{"compound": "amorphous InGaZnO_x (In/Ga/Zn molar ratio 2/2/1)", "system": "Ga atom (bonded to 4 O; 3.49 Å from the defect) at interstitial H (charge +1; as a hydroxyl; nearest metals Ga at 2.3 Å, Ga at 2.5 Å, Ga at 2.6 Å, In at 2.7 Å and In at 3.5 Å)", "method": "r²SCAN", "remark": "such values missed their lab check; a learned potential made the glass; includes a lasting rearrangement of the glass", "quadrupole coupling C_Q of ⁷¹Ga [MHz]": 19.6, "field-gradient asymmetry η": 0.88}
{"compound": "Ta at the Mo site of a free-standing 2H-phase Janus MoSSe monolayer", "method": "r2SCAN+rVV10 + SOC", "remark": "such values missed their lab check", "transition level above valence band (+1/0) [eV]": -0.25, "transition level below conduction band (+1/0) [eV]": 1.85, "transition level relative to the vacuum level (+1/0) [eV]": -6.07, "transition level above valence band (0/-1) [eV]": 0.47, "transition level below conduction band (0/-1) [eV]": 1.13, "transition level relative to the vacuum level (0/-1) [eV]": -5.35}
{"compound": "InP", "space_group": "F-43m", "system": "in tension along [100], other stresses relaxed", "method": "RPBE", "true tensile stress (at 15% tensile strain) [GPa]": 9.37, "true tensile stress (at 17.5% tensile strain) [GPa]": 10.9, "true tensile stress (at 20% tensile strain) [GPa]": 12.3, "true tensile stress (at 22.5% tensile strain) [GPa]": 13.5, "true tensile stress (at 25% tensile strain) [GPa]": 14.5, "true tensile stress (at 27.5% tensile strain) [GPa]": 15.3}
{"compound": "gas-phase reaction NbCl5 + SiH4 → NbHCl4 + SiH3Cl", "method": "ωB97M-V//PBE0-D3(BJ)", "remark": "not checked against measurements", "activation enthalpy at 298 K (one step, from separated reactants) [kJ/mol]": 70.6, "Gibbs energy of activation at 298 K and 1 bar (one step, from separated reactants) [kJ/mol]": 111, "Gibbs energy of activation at 500 K and 1 bar (one step, from separated reactants) [kJ/mol]": 140, "Gibbs energy of activation at 700 K and 1 bar (one step, from separated reactants) [kJ/mol]": 168}
{"compound": "clean (110) surface of RuAl", "system": "Si atom (bonded to 2 F, and to 2 Ru of the surface) of intact adsorbed SiF2, at a coverage of 1.00/nm²", "method": "r2SCAN ΔSCF on r2SCAN+rVV10 geometries", "remark": "not checked against measurements", "core-level Si 2p3/2 binding-energy shift (relative to Si bonded to 2 F in gaseous SiF2, after adding the adsorbate-free surface's work function) [eV]": -5.15, "initial-state part of the Si 2p3/2 shift (relative to Si bonded to 2 F in gaseous SiF2, after adding the adsorbate-free surface's work function) [eV]": -0.69, "final-state (screening) part of the Si 2p3/2 shift (relative to Si bonded to 2 F in gaseous SiF2, after adding the adsorbate-free surface's work function) [eV]": -4.46}
{"compound": "amorphous InGaZnO_x (In/Ga/Zn molar ratio 1/3/2)", "system": "Zn atom (bonded to 4 O; 3.98 Å from the defect) at interstitial H (charge -1; as H on metal; nearest metals Ga at 1.5 Å, Zn at 2.6 Å, Ga at 3.0 Å, Ga at 3.0 Å and Ga at 3.1 Å)", "method": "r²SCAN", "remark": "such values missed their lab check; a learned potential made the glass; usually not the lowest form at this charge", "quadrupole coupling C_Q of ⁶⁷Zn [MHz]": 10.9, "field-gradient asymmetry η": 0.53}
{"compound": "the reaction Al(N(CH3)2)3Br* → Al(N(CH3)2)2Br* + N(CH3)2* on Al-terminated Al3Ta(110)", "method": "harmonic transition-state theory on optB88-vdW//rev-vdW-DF2", "remark": "the same calculation in rev-vdW-DF2 missed its lab check on barriers; the barrier may be too low, as DFT didn't follow the whole path", "log10 of the forward rate constant in s⁻¹ (200 °C)": 9.8, "log10 of the forward rate constant in s⁻¹ (300 °C)": 10.4, "log10 of the forward rate constant in s⁻¹ (400 °C)": 10.7, "log10 of the backward rate constant in s⁻¹ (300 °C, per site at unit coverages)": 1.0}
{"compound": "GaN:Ca,Si (25 and 25 cat%, respectively), layered hexagonal structure with the layers fixed flat", "system": "zero pressure, one Ga24Ca12Si12N48 SQS", "method": "HSE06 on r2SCAN+rVV10 geometries", "remark": "not checked against measurements", "energy relative to the wurtzite phase [meV per formula unit]": 361.0}
{"compound": "t-zirconium(IV) oxide", "system": "Ti_i defect", "method": "HSE06", "remark": "a lower state may be missing; less sure for a partly filled d or f shell; the host's gap may be too narrow; this method missed its lab check", "transition level above valence band (+2/+1) [eV]": 4.20, "transition level below conduction band (+2/+1) [eV]": 1.54, "transition level above valence band (+1/0) [eV]": 4.47, "transition level below conduction band (+1/0) [eV]": 1.27}
{"compound": "Ce-doped polar orthorhombic HfO2 (Pca2₁) with Ce on 12.5% of cation sites", "system": "one Hf28Ce4O64 quasi-random supercell as a single-domain (111) film, equibiaxial strain of -2%, Voigt axes set with 1 on the long axis and 3 on the polarization vector counted from the fluorite structure", "method": "GGA-PBEsol", "remark": "not checked against measurements", "elastic constant C11 [GPa]": 396, "elastic constant C22 [GPa]": 397, "elastic constant C33 [GPa]": 387, "elastic constant C23 [GPa]": 148, "elastic constant C13 [GPa]": 144, "elastic constant C12 [GPa]": 170}
{"compound": "isolated system of one neutral oxygen atom and one neutral sodium atom", "system": "lowest-energy electronic solution found, classical scattering integral over the repulsive part of the pair potential, energy as E_CM", "method": "scalar-relativistic CCSD(T)", "remark": "not checked against measurements; less sure, as one determinant describes the pair poorly", "momentum-transfer cross section (at 100 eV) [Å²]": 1.67, "momentum-transfer cross section (at 300 eV) [Å²]": 0.870, "momentum-transfer cross section (at 1000 eV) [Å²]": 0.380, "momentum-transfer cross section (at 3000 eV) [Å²]": 0.140}
{"compound": "a-Al2O3 slab with 7.2 surface OH per nm²", "system": "reaction O-H* + PCl3 → O-PCl2* + HCl, in-plane cell area 1.11 nm²", "method": "optB88-vdW//r2SCAN+rVV10", "remark": "r2SCAN+rVV10 missed its lab check on barriers; a lower path may exist; one patch of a glass that a learned potential made; other bonds change too; the slab has a lower form", "transition-state energy (relative to the separated reactants) [eV]": -0.04}
{"compound": "wurtzite GaN with Y on 8.33% of the cation sites", "system": "(0001) film at +2% biaxial strain, one quasi-random Ga44Y4N48 cell, lowest unconstrained path found for polarization reversal in 48 formula units", "method": "r²SCAN", "remark": "not checked against measurements", "switching barrier [meV per formula unit]": 86.9}
{"compound": "bulk CuCl2 crystal", "space_group": "C2/m", "system": "etch reaction CuCl2(s) + 2 PMe3(g) → CuCl2(PMe3)2(g)", "method": "rev-vdW-DF2//r2SCAN+rVV10", "remark": "only r2SCAN+rVV10 has a lab check's verdict", "overall reaction energy per atom removed [eV]": -1.11}
{"compound": "cristobalite-like germanium(IV) selenide", "space_group": "I-42d", "system": "Sb_Se defect", "method": "DD-RSH-CAM", "remark": "this method missed its lab check on levels", "emission width at 300 K (hole capture at charge -1) [eV]": 0.27}
{"compound": "α-cristobalite SiO2(101) with a single-silanol density of 4.9 nm⁻²", "system": "band of the O-H stretch of weakly hydrogen-bonded OH bonded to Si (2 modes per cell) at the reacting site before the step O-HfCl3* + H2O → O-HfCl2(OH)* + HCl (earlier: HfCl4 binds at O-H and loses Cl as HCl), 1.6 nm² per periodic cell", "method": "r2SCAN+rVV10", "mean length of the stretching bonds [Å]": 0.963, "Cartesian force constant between the bond's two atoms (along the bond) [eV/Å²]": 49.1, "hydrogen-bond length from H to Cl or O [Å]": 2.54}